- orthorhombic CuBaSO (Pmmm), uniaxial strain ε = +1.5% along [001]: r2SCAN+D3(BJ)-ATM density of states within about 0.2 eV of the Fermi level 0.388 states/eV per atom, mean Fermi velocity 4.476 10⁵ m/s
- orthorhombic CuZnGa2 intermetallic (Cmcm): r2SCAN meta-GGA density of states within about 0.2 eV of the Fermi level 0.239 states/eV per atom
- tetragonal Hf3VCo4 intermetallic (P4/mmm), -2% equibiaxial strain in (001): HISS density of states within about 0.2 eV of the Fermi level 0.231 states/eV per atom, spin polarisation near the Fermi level 63.32 %, largest spin moment on one atom 1.701 μB
- tetragonal Sr2Zn3Ga4Si (strontium zinc gallium silicide) (P-4m2), +1.6% equibiaxial strain in (001): DFT (PBEsol) (remark: doubtful) density of states within about 0.2 eV of the Fermi level 0.269 states/eV per atom, energy relative to the unstrained cell 2.514 meV/atom
- ZrMnGe (I4/mmm), +2.25% uniaxial strain along [001]: SCAN density of states within about 0.2 eV of the Fermi level 0.720 states/eV per atom, spin polarisation near the Fermi level -30.89 %, largest spin moment on one atom 2.728 μB
- monoclinic ZrPtSe3Te (Pm): rev-vdW-DF2 density of states within about 0.2 eV of the Fermi level 0.221 states/eV per atom
- RhAg3Cu4 (P2/m), +2.4% biaxial strain in the (001) plane: HSE06 hybrid DFT density of states within about 0.2 eV of the Fermi level 0.362 states/eV per atom
- cubic Ba2TiTaO6 (barium titanium tantalum oxide) (Fm-3m), 3 GPa: HSE06 hybrid DFT density of states within about 0.2 eV of the Fermi level 0.164 states/eV per atom
- monoclinic RuPt2Al4 intermetallic (C2/m): DFT (PBEsol) density of states within about 0.2 eV of the Fermi level 0.438 states/eV per atom, spin polarisation near the Fermi level -1.23 %, largest spin moment on one atom 0.272 μB
- YNiAl4Sn2 (R-3m): mBEEF density of states within about 0.2 eV of the Fermi level 0.205 states/eV per atom
- monoclinic CoPd2 intermetallic (C2/m), magnetic ordering: ferromagnetic: HSE06 hybrid DFT density of states within about 0.2 eV of the Fermi level 0.305 states/eV per atom, spin polarisation near the Fermi level -31.98 %, largest spin moment on one atom 2.482 μB
- trigonal Sn2MoS2Se4 (P3m1): r2SCAN meta-GGA density of states within about 0.2 eV of the Fermi level 0.189 states/eV per atom
- rhombohedral Y4Ag2ZnGa intermetallic (R-3m), [1-100]–[11-20] shear strain: +1.12%: r2SCAN meta-GGA density of states within about 0.2 eV of the Fermi level 0.643 states/eV per atom, energy relative to the unstrained cell 0.303 meV/atom, shear stress 0.374 GPa
- trigonal SrScAg2Ga2 intermetallic (P-3m1): r2SCAN-L density of states within about 0.2 eV of the Fermi level 0.510 states/eV per atom
- tetragonal Ni5AlSe2 (nickel aluminum selenide) (I4/mmm), +1.5% equibiaxial strain in (001): vdW-DF-cx density of states within about 0.2 eV of the Fermi level 0.600 states/eV per atom
- tetragonal ScSe4 (scandium selenide) (P4/mcc): WC density of states within about 0.2 eV of the Fermi level 0.296 states/eV per atom
- tetragonal AgNi intermetallic (P4/mmm): r2SCAN meta-GGA density of states within about 0.2 eV of the Fermi level 1.017 states/eV per atom, mean Fermi velocity 3.395 10⁵ m/s, spin polarisation near the Fermi level -67.36 %, largest spin moment on one atom 0.414 μB
- orthorhombic Mn5Cr intermetallic (Cmmm): WC density of states within about 0.2 eV of the Fermi level 1.490 states/eV per atom
- Hf4AuHgC2 (P-6m2): WC density of states within about 0.2 eV of the Fermi level 0.522 states/eV per atom
- GaSb (Fm-3m): r2SCAN meta-GGA density of states within about 0.2 eV of the Fermi level 0.543 states/eV per atom, mean Fermi velocity 11.56 10⁵ m/s
- tetragonal HfZr4N5 (hafnium zirconium nitride) (I4/mmm): r2SCAN meta-GGA density of states within about 0.2 eV of the Fermi level 0.318 states/eV per atom
- tetragonal VTaGe (vanadium tantalum germanide) (I4/mmm): rev-vdW-DF2+SOC density of states within about 0.2 eV of the Fermi level 0.866 states/eV per atom
- orthorhombic Ba2PtCu intermetallic (Amm2): DFT (PBEsol) density of states within about 0.2 eV of the Fermi level 0.655 states/eV per atom, mean Fermi velocity 4.230 10⁵ m/s, shear modulus (Hill average) 15.23 GPa, Young's modulus (Hill average) 39.48 GPa, energy relative to the R3m structure 30.13 meV/atom, Poisson's ratio (Hill average) 0.296
- orthorhombic V2CuSi (vanadium copper silicide) (Ama2): DFT (PBEsol) density of states within about 0.2 eV of the Fermi level 0.863 states/eV per atom
- hexagonal Zr2BiN (zirconium bismuth nitride) (P63/mmc): AM05 density of states within about 0.2 eV of the Fermi level 0.475 states/eV per atom
- Ti4C3Sb (R-3m): r2SCAN meta-GGA density of states within about 0.2 eV of the Fermi level 0.655 states/eV per atom
- tetragonal Mg4PtCu3 intermetallic (P4/mmm): r2SCAN meta-GGA density of states within about 0.2 eV of the Fermi level 0.290 states/eV per atom, shear modulus (Hill average) 41.78 GPa, Young's modulus (Hill average) 108.3 GPa, elastic constant C11 168.9 GPa, elastic constant C12 19.50 GPa, elastic constant C13 76.83 GPa
- orthorhombic WNi2 intermetallic (Cmcm), -1% equibiaxial strain in (001): MS-PBEl density of states within about 0.2 eV of the Fermi level 0.732 states/eV per atom
- La2Co2Si (R-3m): DFT (PBEsol) density of states within about 0.2 eV of the Fermi level 1.115 states/eV per atom
- tetragonal Ba2Zn7Tl intermetallic (P-4m2): SCAN density of states within about 0.2 eV of the Fermi level 0.592 states/eV per atom
- tetragonal YScZn6 intermetallic (P4/mmm): r2SCAN meta-GGA density of states within about 0.2 eV of the Fermi level 0.725 states/eV per atom
- tetragonal Mn2FePtNi2 intermetallic (P4mm): r2SCAN meta-GGA density of states within about 0.2 eV of the Fermi level 0.535 states/eV per atom, spin polarisation near the Fermi level -47.47 %, largest spin moment on one atom 3.905 μB